{"formula": "Ta3W3Mo2", "sg": "Immm", "case": "+2.4% uniaxial strain along [001], other dimensions held", "xc": "DFT-r2SCAN", "mean density of states in a window of roughly ±0.2 eV centred on E_F [states/eV per atom]": 0.498, "uniaxial stress σ (positive in tension) [GPa]": 9.222}
{"formula": "Nb3B4", "sg": "Immm", "xc": "optB88-vdW", "mean density of states in a window of roughly ±0.2 eV centred on E_F [states/eV per atom]": 0.297}
{"formula": "Hf3SbN", "sg": "Pm-3m", "xc": "WC", "mean density of states in a window of roughly ±0.2 eV centred on E_F [states/eV per atom]": 1.363}
{"formula": "intermetallic Co3Ni5", "sg": "Pmm2", "xc": "DFT-PBEsol", "mean density of states in a window of roughly ±0.2 eV centred on E_F [states/eV per atom]": 1.239, "spin polarization near the Fermi level [%]": -74.23, "largest local magnetic moment (spin contribution) [Bohr magnetons]": 1.716}